We ran DFT-r2SCAN on NiPtP (space group P2<sub>1</sub>/m) and found that its interband contribution to ε<sub>2</sub> at 0.5 eV is 57, its interband contribution to ε<sub>2</sub> at 0.75 eV is 50, its interband contribution to ε<sub>2</sub> at 1 eV is 30, its interband contribution to ε<sub>2</sub> at 1.25 eV is 25, its interband contribution to ε<sub>2</sub> at 1.5 eV is 20 and its interband contribution to ε<sub>2</sub> at 2 eV is 15.

We ran DFT-r2SCAN on Ca2Cu5Zn5 (space group Pmmm) and found that its interband contribution to ε<sub>2</sub> at 0.5 eV is 84, its interband contribution to ε<sub>2</sub> at 0.75 eV is 46, its interband contribution to ε<sub>2</sub> at 1 eV is 25, its interband contribution to ε<sub>2</sub> at 1.25 eV is 15, its interband contribution to ε<sub>2</sub> at 1.5 eV is 11 and its interband contribution to ε<sub>2</sub> at 2 eV is 5.6.

When HfV2Al4 (space group I4/mmm) is calculated with DFT-r2SCAN, the interband contribution to ε<sub>2</sub> at 3 eV is 12 and the interband contribution to ε<sub>2</sub> at 5 eV is 14.

When Zr<sub>6</sub>NiBi<sub>2</sub> (space group P-62m) is calculated with DFT-r2SCAN, the interband contribution to ε<sub>2</sub> at 3 eV is 14 and the interband contribution to ε<sub>2</sub> at 5 eV is 10.

We ran DFT-r2SCAN on Sr2MgPd4Ga3 (space group P-4m2) and found that its interband contribution to ε<sub>2</sub> at 0.5 eV is 81, its interband contribution to ε<sub>2</sub> at 0.75 eV is 49, its interband contribution to ε<sub>2</sub> at 1 eV is 35, its interband contribution to ε<sub>2</sub> at 1.25 eV is 24, its interband contribution to ε<sub>2</sub> at 1.5 eV is 18 and its interband contribution to ε<sub>2</sub> at 2 eV is 9.4.

When ordered Zr<sub>0.5</sub>Ti<sub>0.5</sub>Te<sub>2</sub> (space group C2/m) is calculated with r2SCAN+rVV10, the interband contribution to ε<sub>2</sub> at 0.5 eV is 5.5, the interband contribution to ε<sub>2</sub> at 0.75 eV is 17, the interband contribution to ε<sub>2</sub> at 1 eV is 23, the interband contribution to ε<sub>2</sub> at 1.25 eV is 24, the interband contribution to ε<sub>2</sub> at 1.5 eV is 18 and the interband contribution to ε<sub>2</sub> at 2 eV is 6.9.

When Cu<sub>2</sub>Au<sub>5</sub>Si (space group Cmcm) is calculated with DFT-r2SCAN, the interband contribution to ε<sub>2</sub> at 3 eV is 9.8 and the interband contribution to ε<sub>2</sub> at 5 eV is 5.3.

We ran r2SCAN+rVV10 on La<sub>4</sub>PdPtI<sub>2</sub> (space group P2/m) and found that its interband contribution to ε<sub>2</sub> at 3 eV is 6.4 and its interband contribution to ε<sub>2</sub> at 5 eV is 6.6.

When Ca<sub>2</sub>Pt<sub>2</sub>Ge<sub>3</sub> (space group Cmcm) is calculated with DFT-r2SCAN, the interband contribution to ε<sub>2</sub> at 3 eV is 14 and the interband contribution to ε<sub>2</sub> at 5 eV is 7.6.

We ran DFT-r2SCAN on Nb6Ni16Ge7 (space group Fm-3m) and found that its interband contribution to ε<sub>2</sub> at 0.5 eV is 108, its interband contribution to ε<sub>2</sub> at 0.75 eV is 57, its interband contribution to ε<sub>2</sub> at 1 eV is 29, its interband contribution to ε<sub>2</sub> at 1.25 eV is 27, its interband contribution to ε<sub>2</sub> at 1.5 eV is 31 and its interband contribution to ε<sub>2</sub> at 2 eV is 24.

We ran DFT-r2SCAN on Y<sub>2</sub>Ru<sub>2</sub>Al (space group C2/c) and found that its interband contribution to ε<sub>2</sub> at 3 eV is 16 and its interband contribution to ε<sub>2</sub> at 5 eV is 6.6.

We ran DFT-r2SCAN on La2C2Bi (space group C2/c) and found that its interband contribution to ε<sub>2</sub> at 0.5 eV is 3.6, its interband contribution to ε<sub>2</sub> at 0.75 eV is 9.8, its interband contribution to ε<sub>2</sub> at 1 eV is 11, its interband contribution to ε<sub>2</sub> at 1.25 eV is 7.2, its interband contribution to ε<sub>2</sub> at 1.5 eV is 12 and its interband contribution to ε<sub>2</sub> at 2 eV is 9.9.

We ran DFT-r2SCAN on Zn<sub>4</sub>Ga<sub>2</sub>Al (space group R-3m) and found that its interband contribution to ε<sub>2</sub> at 3 eV is 6.7 and its interband contribution to ε<sub>2</sub> at 5 eV is 1.4.

We ran DFT-r2SCAN on Nb<sub>2</sub>Zn<sub>3</sub>Al<sub>3</sub> (space group Pmmm) and found that its interband contribution to ε<sub>2</sub> at 0.5 eV is 16, its interband contribution to ε<sub>2</sub> at 0.75 eV is 16, its interband contribution to ε<sub>2</sub> at 1 eV is 14, its interband contribution to ε<sub>2</sub> at 1.25 eV is 13, its interband contribution to ε<sub>2</sub> at 1.5 eV is 13 and its interband contribution to ε<sub>2</sub> at 2 eV is 17.

When Sr2Pd2Zn (space group Immm) is calculated with DFT-r2SCAN, the interband contribution to ε<sub>2</sub> at 0.5 eV is 27, the interband contribution to ε<sub>2</sub> at 0.75 eV is 29, the interband contribution to ε<sub>2</sub> at 1 eV is 27, the interband contribution to ε<sub>2</sub> at 1.25 eV is 19, the interband contribution to ε<sub>2</sub> at 1.5 eV is 12 and the interband contribution to ε<sub>2</sub> at 2 eV is 8.4.

When Ni<sub>3</sub>CoSe<sub>8</sub> (space group C2/m) is calculated with r2SCAN+rVV10, the interband contribution to ε<sub>2</sub> at 3 eV is 9.8 and the interband contribution to ε<sub>2</sub> at 5 eV is 6.3.

When ScCuAl5 (space group P4/mmm) is calculated with DFT-r2SCAN, the interband contribution to ε<sub>2</sub> at 3 eV is 23 and the interband contribution to ε<sub>2</sub> at 5 eV is 7.3.

We ran DFT-r2SCAN on LaY<sub>2</sub>Mg<sub>3</sub>Ir<sub>3</sub> (space group Amm2) and found that its interband contribution to ε<sub>2</sub> at 3 eV is 15 and its interband contribution to ε<sub>2</sub> at 5 eV is 7.3.

We ran DFT-r2SCAN on HfPdZnAl (space group F-43m) and found that its interband contribution to ε<sub>2</sub> at 3 eV is 11 and its interband contribution to ε<sub>2</sub> at 5 eV is 12.

When Ba5GeSi2 (space group I4/mcm) is calculated with DFT-r2SCAN, the interband contribution to ε<sub>2</sub> at 3 eV is 9.7 and the interband contribution to ε<sub>2</sub> at 5 eV is 5.6.

We ran DFT-r2SCAN on La<sub>2</sub>Pd<sub>2</sub>Al (space group C2/c) and found that its interband contribution to ε<sub>2</sub> at 3 eV is 8.6 and its interband contribution to ε<sub>2</sub> at 5 eV is 7.6.

We ran DFT-r2SCAN on Nb<sub>3</sub>W<sub>2</sub>Mo (space group Cmmm) and found that its interband contribution to ε<sub>2</sub> at 3 eV is 21 and its interband contribution to ε<sub>2</sub> at 5 eV is 22.

When NdFe2Ge2 (neodymium iron germanide) (space group I4/mmm) is calculated with DFT-r2SCAN, the interband contribution to ε<sub>2</sub> at 0.5 eV is 29, the interband contribution to ε<sub>2</sub> at 0.75 eV is 26, the interband contribution to ε<sub>2</sub> at 1 eV is 28, the interband contribution to ε<sub>2</sub> at 1.25 eV is 27, the interband contribution to ε<sub>2</sub> at 1.5 eV is 22 and the interband contribution to ε<sub>2</sub> at 2 eV is 14.

When LaCuSi<sub>3</sub> (space group Cmmm) is calculated with DFT-r2SCAN, the interband contribution to ε<sub>2</sub> at 3 eV is 14 and the interband contribution to ε<sub>2</sub> at 5 eV is 9.9.

We ran DFT-r2SCAN on NiHf<sub>2</sub>S<sub>4</sub> (space group Fd-3m) and found that its interband contribution to ε<sub>2</sub> at 3 eV is 7.1 and its interband contribution to ε<sub>2</sub> at 5 eV is 6.4.

When Ta<sub>2</sub>Te<sub>2</sub>Se (space group C2/m) is calculated with r2SCAN+rVV10, the interband contribution to ε<sub>2</sub> at 0.5 eV is 8.2, the interband contribution to ε<sub>2</sub> at 0.75 eV is 7.6, the interband contribution to ε<sub>2</sub> at 1 eV is 15, the interband contribution to ε<sub>2</sub> at 1.25 eV is 11, the interband contribution to ε<sub>2</sub> at 1.5 eV is 9.8 and the interband contribution to ε<sub>2</sub> at 2 eV is 9.9.

We ran DFT-r2SCAN on Sr<sub>5</sub>Rh<sub>2</sub>Ag (space group I4/mcm) and found that its interband contribution to ε<sub>2</sub> at 0.5 eV is 47, its interband contribution to ε<sub>2</sub> at 0.75 eV is 33, its interband contribution to ε<sub>2</sub> at 1 eV is 27, its interband contribution to ε<sub>2</sub> at 1.25 eV is 21, its interband contribution to ε<sub>2</sub> at 1.5 eV is 17 and its interband contribution to ε<sub>2</sub> at 2 eV is 14.

When LaIr<sub>4</sub>Zn<sub>8</sub> (space group I4/mmm) is calculated with DFT-r2SCAN, the interband contribution to ε<sub>2</sub> at 3 eV is 13 and the interband contribution to ε<sub>2</sub> at 5 eV is 7.6.

When Ba<sub>2</sub>In<sub>2</sub>Bi<sub>5</sub> (space group P4/mmm) is calculated with r2SCAN+rVV10, the interband contribution to ε<sub>2</sub> at 0.5 eV is 55, the interband contribution to ε<sub>2</sub> at 0.75 eV is 44, the interband contribution to ε<sub>2</sub> at 1 eV is 47, the interband contribution to ε<sub>2</sub> at 1.25 eV is 35, the interband contribution to ε<sub>2</sub> at 1.5 eV is 28 and the interband contribution to ε<sub>2</sub> at 2 eV is 18.

We ran DFT-r2SCAN on Pd<sub>4</sub>CuZn<sub>5</sub> (space group P4/mmm) and found that its interband contribution to ε<sub>2</sub> at 3 eV is 7.5 and its interband contribution to ε<sub>2</sub> at 5 eV is 7.8.

We ran DFT-r2SCAN on FeCoGaAl (space group I-4m2) and found that its interband contribution to ε<sub>2</sub> at 3 eV is 11 and its interband contribution to ε<sub>2</sub> at 5 eV is 10.

When YbC<sub>6</sub> (space group P6<sub>3</sub>/mmc) is calculated with DFT-r2SCAN, the interband contribution to ε<sub>2</sub> at 0.5 eV is 37, the interband contribution to ε<sub>2</sub> at 0.75 eV is 13, the interband contribution to ε<sub>2</sub> at 1 eV is 15, the interband contribution to ε<sub>2</sub> at 1.25 eV is 20, the interband contribution to ε<sub>2</sub> at 1.5 eV is 12 and the interband contribution to ε<sub>2</sub> at 2 eV is 4.1.